compound, symmetry, system, observed, theory, remark, result
Cu2BiMnSe4, No. 121, -, -, AM05, -, density of states within about 0.2 eV of the Fermi level 0.364 states/eV per atom; spin polarisation near the Fermi level 91.72 %; largest spin moment on one atom 3.742 μB
lithium hexafluoromolybdate(IV), No. 149, -, -, OFR2, -, density of states within about 0.2 eV of the Fermi level 0.847 states/eV per atom; spin polarisation near the Fermi level 100 %; largest spin moment on one atom 1.699 μB
nickel germanide, No. 198, uniaxial [111] strain of -2%, -, OFR2, "doubtful: the average over energy may be far from the value at the Fermi level itself, and can even change the other way", density of states within about 0.2 eV of the Fermi level 0.412 states/eV per atom
HfZrIr2Co2In2, No. 115, -1.6% (001) biaxial strain, -, HSE03, -, density of states within about 0.2 eV of the Fermi level 0.273 states/eV per atom; spin polarisation near the Fermi level 80.33 %; largest spin moment on one atom 1.617 μB
TaCo4Ge5, No. 123, -, -, HISS, -, density of states within about 0.2 eV of the Fermi level 0.277 states/eV per atom; spin polarisation near the Fermi level 17.04 %; largest spin moment on one atom 1.278 μB
CeNiAl, No. 189, in the CeNiCd lattice, -, r2SCAN, "doubtful: the average over energy may be far from the value at the Fermi level itself, and can even change the other way", density of states within about 0.2 eV of the Fermi level 1.857 states/eV per atom
Sc5Al, No. 189, -, -, OFR2, -, density of states within about 0.2 eV of the Fermi level 1.660 states/eV per atom
Nb3Ga2, P4/mbm, -, -, PBEsol, -, density of states within about 0.2 eV of the Fermi level 0.398 states/eV per atom
Zr2CoNiSb2, P-4m2, on the lattice of Zr2CoNiBi2, -, r2SCAN, -, density of states within about 0.2 eV of the Fermi level 0.463 states/eV per atom; shear modulus (Hill average) 63.33 GPa; Young's modulus (Hill average) 158.3 GPa; elastic constant C11 185.8 GPa; elastic constant C12 77.01 GPa; elastic constant C13 53.63 GPa
La2Li3AlGa4, P-4m2, -, -, SCAN, -, density of states within about 0.2 eV of the Fermi level 0.571 states/eV per atom
UAuAs2, No. 129, -, -, HSE12s, -, density of states within about 0.2 eV of the Fermi level 0.327 states/eV per atom; spin polarisation near the Fermi level 36.43 %; largest spin moment on one atom 1.994 μB
Nb6FeBi2, P-62m, -4.5% biaxial strain in the (11-20) plane, -, HSEsol+SOC, -, density of states within about 0.2 eV of the Fermi level 0.572 states/eV per atom
InB4N2As3, No. 160, -, -, revTPSS, -, density of states within about 0.2 eV of the Fermi level 0.111 states/eV per atom
UNi2In, No. 225, +1.2% (001) biaxial strain, -, PBEsol, -, "density of states within about 0.2 eV of the Fermi level 1.531 states/eV per atom; mean Fermi velocity 1.823 10⁵ m/s; energy relative to the unstrained cell 3.681 meV/atom; mean in-plane stress, positive in tension 2.974 GPa"
Pd3Ag2, No. 123, -1% (001) biaxial strain, -, r2SCAN, -, "density of states within about 0.2 eV of the Fermi level 0.724 states/eV per atom; energy relative to the unstrained cell 1.163 meV/atom; mean in-plane stress, positive in tension -1.443 GPa"
Sr2Co2CuO5, No. 38, -, -, r2SCAN, -, density of states within about 0.2 eV of the Fermi level 0.240 states/eV per atom; spin polarisation near the Fermi level -48.53 %; largest spin moment on one atom 2.366 μB
ZrLiGe, No. 139, -, -, r2SCAN, -, density of states within about 0.2 eV of the Fermi level 0.360 states/eV per atom
TaZnTl2, No. 123, -, -, optB88-vdW, -, density of states within about 0.2 eV of the Fermi level 0.655 states/eV per atom; mean Fermi velocity 4.808 10⁵ m/s
WCoFe6, No. 69, -, -, PBEsol, doubtful, density of states within about 0.2 eV of the Fermi level 1.349 states/eV per atom; spin polarisation near the Fermi level -15.70 %; largest spin moment on one atom 0.932 μB
Mo2GaC MAX phase, P63/mmc, "+1.5% uniaxial strain along [11-20], other dimensions held", -, optB86b-vdW, -, density of states within about 0.2 eV of the Fermi level 0.593 states/eV per atom
anti-CdI2-type tantalum hemicarbide, -, -, -, HSEsol, -, density of states within about 0.2 eV of the Fermi level 0.192 states/eV per atom
Zr2CoGe, P21/m, -0.5% biaxial strain in the (010) plane, -, r2SCAN, -, "density of states within about 0.2 eV of the Fermi level 0.908 states/eV per atom; energy relative to the unstrained cell 0.522 meV/atom; mean in-plane stress, positive in tension -0.925 GPa"
Ni2CoCuIn2, No. 156, +3% (0001) biaxial strain, -, r2SCAN, -, density of states within about 0.2 eV of the Fermi level 0.462 states/eV per atom; spin polarisation near the Fermi level -11.66 %; largest spin moment on one atom 1.523 μB
L12 FePd3, -, -, "ordered moment = 3.1 μB (ordered, for Fe)", HSE06, -, density of states within about 0.2 eV of the Fermi level 0.328 states/eV per atom; spin polarisation near the Fermi level -51.91 %; largest spin moment on one atom 3.851 μB